Calculated properties

Within rSCAN, BaSrIn2 (P4/mmm) is found to have a density of states within about 0.2 eV of the Fermi energy of 0.497 states/eV per atom and a mean Fermi velocity ⟨vF⟩ of 6.559 10⁵ m/s. Si₅C₃Ge₂ (#119) was studied in r2SCAN, where its density of states within about 0.2 eV of the Fermi energy equals 0.149 states/eV per atom. BaZn2Sn (R-3m) was studied in HSE06, where its density of states within about 0.2 eV of the Fermi energy equals 0.557 states/eV per atom and its mean Fermi velocity ⟨vF⟩ equals 5.532 10⁵ m/s. Within mBEEF, Rh₅Zn (#123) (+0.8% (001) biaxial strain) is found to have a density of states within about 0.2 eV of the Fermi energy of 1.165 states/eV per atom, an E(ε) − E(0) of 1.811 meV atom⁻¹ and an average in-plane normal stress (+ tensile, − compressive) of 2.949 GPa. Within WC, TiIr₂Ga (#123) is found to have a density of states within about 0.2 eV of the Fermi energy of 0.542 states/eV per atom and a mean Fermi velocity ⟨vF⟩ of 5.332 10⁵ m/s. Within HISS, SrAg₂Al₃ (#191) is found to have a density of states within about 0.2 eV of the Fermi energy of 0.243 states/eV per atom, a G_Hill of 52.86 GPa, an aggregate Young's modulus Y (VRH) of 127.3 GPa, a C11 of 135.8 GPa, a C12 of 37.50 GPa and a C13 of 35.51 GPa. MoP (P-6m2) (+0.8% uniaxial strain along [1-100]) was studied in rVV10, where its density of states within about 0.2 eV of the Fermi energy equals 0.440 states/eV per atom, its mean Fermi velocity ⟨vF⟩ equals 5.637 10⁵ m/s, its E(ε) − E(0) equals 0.772 meV atom⁻¹ and its stress along the uniaxial loading direction (positive for tension) equals 2.073 GPa. Within GAM, Hf₂Ta₂CN₃ (#65) (cell parameters taken from Hf₂Zr₂CN₃) is found to have a density of states within about 0.2 eV of the Fermi energy of 0.303 states/eV per atom. BaAsF (Cmcm) (+1% biaxial strain in the (001) plane) was studied in r2SCAN+SOC (remark: doubtful), where its density of states within about 0.2 eV of the Fermi energy equals 0.166 states/eV per atom. Within HSE06, BaHf2As2 (I4/mmm) is found to have a density of states within about 0.2 eV of the Fermi energy of 0.579 states/eV per atom. Ca₂LaC₂ (#166) (cell parameters taken from Ca₂LaN₂) was studied in HSE12, where its density of states within about 0.2 eV of the Fermi energy equals 0.683 states/eV per atom. Within HSE06, Ta₅W (#12) is found to have a density of states within about 0.2 eV of the Fermi energy of 0.874 states/eV per atom. MgTaRh2 (P4/mmm) (on the lattice of MgWRh2) was studied in TM, where its density of states within about 0.2 eV of the Fermi energy equals 0.747 states/eV per atom and its mean Fermi velocity ⟨vF⟩ equals 5.265 10⁵ m/s. Within r2SCAN, LaHfPd₂Ga₂ (#164) is found to have a density of states within about 0.2 eV of the Fermi energy of 0.734 states/eV per atom, a Drude plasma energy ħω_p averaged over directions of 3.827 eV, an unscreened plasma energy in the basal plane of 4.229 eV, a bare c-axis plasma frequency ωp,c of 2.858 eV, an orientationally averaged ρλ figure of merit of 15.07 10⁻¹⁶ Ω m² and a product of resistivity and electron mean free path in the ab plane of 14.10 10⁻¹⁶ Ω m². Li₃ScAs₂ (#164) was studied in PBEsol+U, where its density of states within about 0.2 eV of the Fermi energy equals 0.066 states/eV per atom. IrCd₂ (#225) (cell parameters taken from IrIn₂) was studied in N12-SX, where its density of states within about 0.2 eV of the Fermi energy equals 0.338 states/eV per atom and its mean Fermi velocity ⟨vF⟩ equals 7.448 10⁵ m/s.